First-principles data

Pb2SiGe2 (space group Cm), +2% uniaxial strain along [100], other dimensions held by r²SCAN => ⟨dNN⟩ 2.560 Å, distance from germanium to the closest atom in its first coordination shell 2.425 Å, maximum first-shell Ge–neighbour separation r_max 2.826 Å
Au4Ag2Sn3 (space group C2/m) by PBEsol => wavenumber of the lowest-lying optical phonon at the Brillouin zone centre (negative if imaginary) 22.97 cm-1
TiAg (space group P4/mmm) by PET-OMat-S (machine-learned potential) => C44 62.69 GPa, Poisson's ratio νH in the Hill approximation 0.358, isotropic aggregate VP 4.398 km s⁻¹, polycrystalline shear wave velocity 2.066 km s⁻¹, elastic-constant Debye temperature TD 268.1 K
MoTlOF2 (space group P4/mmm), P4/mmm order by PBEsol => computed VBM–CBM gap 0.0 eV
ordered Ba1.5Ca0.5Ag2SeTeF2 (space group I4mm), +1.6% biaxial strain in the (001) plane by HSE06 => computed VBM–CBM gap 1.9 eV
Hg3SnSeTe3 (space group R3m) by HSE06 => density of states within about 0.2 eV of the Fermi energy 0.300 states/eV per atom
La2Mg5Si3 (space group P4mm) by PET-MAD-S 1.6 (machine-learned potential) => volume 23 Å3/atom
CaTl2Bi2 (space group P63/mmc) by LDA => formation energy per atom -0.2 eV per atom
InTa3Bi5 (space group P6/mmm), -3% biaxial strain in the (10-10) plane by CHGNet 0.3.0 (machine-learned potential) => energy difference ΔE with respect to the unstrained lattice 7.453 meV atom⁻¹, average in-plane stress (tensile positive) -1.492 GPa
HgPbZn2S3Se (space group Cm), on the lattice of CdHgZn2S3Se by PBEsol (remark: doubtful: the gap is so narrow that the bands may be inverted) => conduction-band effective mass 0.20 mₑ
In5Ga2N7 (space group R3m) by r²SCAN => formation energy per atom -0.2 eV per atom
Sr3Ga (space group P4/mmm) by PBEsol (remark: doubtful) => Fermi-surface average of vF 3.064 10⁵ m/s
LaIrSbO6 (space group P312) by PBEsol => density of states within about 0.2 eV of the Fermi energy 0.547 states/eV per atom, spin polarisation near the Fermi level -76.77 %, largest on-site spin moment 0.619 Bohr magnetons
NiTi (space group P31m), +1% uniaxial strain along [0001] by r²SCAN => spin polarisation near the Fermi level 21.72 %, largest on-site spin moment 0.351 Bohr magnetons
TaAsS (space group P4/nmm) by r²SCAN => crystallographic density Dx 9.224 g/cm³, ⟨dNN⟩ 2.618 Å, unit-cell edge length a 3.811 Å, c 7.139 Å, mean S-site bond distance (CN = 5) 2.776 Å
MnPd5 (space group Cmmm) by PBEsol => volume 14 Å3/atom
Fe2Ni9Ge (space group P4/mmm) by r²SCAN => density of states within about 0.4 eV of the Fermi energy 0.577 states/eV per atom, spin polarisation near the Fermi level -48.82 %, Hill-averaged shear modulus GH 104.2 GPa, VRH-averaged elastic modulus E 268.6 GPa, C11 305.0 GPa, C12 168.8 GPa
BaP2HfO6 (space group R-3m), on the lattice of BaB2HfO6 by PBEsol => Poisson's ratio νH in the Hill approximation 0.354, isotropic aggregate VP 5.092 km s⁻¹, polycrystalline shear wave velocity 2.421 km s⁻¹, elastic-constant Debye temperature TD 346.7 K
ordered MgHf0.5Zr0.5N2 (space group P2/m), -1% biaxial strain in the (001) plane by PBEsol => mh* (harmonic average over directions) 0.469 mₑ, energy difference ΔE with respect to the unstrained lattice 3.241 meV atom⁻¹, average in-plane stress (tensile positive) -4.713 GPa
LiRu3C (space group Pm-3m), on the lattice of LiFe3C by SevenNet-l3i5 (machine-learned potential) => bulk modulus B 640 GPa
FePtSe (space group P-3m1), on the lattice of FeNiSe by LDA => density of states within about 0.2 eV of the Fermi energy 0.792 states/eV per atom, spin polarisation near the Fermi level -3.62 %, largest on-site spin moment 0.936 Bohr magnetons
PbZn4S3Te2 (space group I4/mmm) by r²SCAN => crystallographic density Dx 6.283 g/cm³, ⟨dNN⟩ 2.584 Å, unit-cell edge length a 3.960 Å, c 27.65 Å, mean Zn-site bond distance (CN = 6) 2.792 Å
Y2ZnSnO6 (space group C2/m), at 5 GPa by PET-OMat-S (machine-learned potential) => volume 12 Å3/atom
NaBe4As3 (space group P4/mmm) by LDA => volume 16 Å3/atom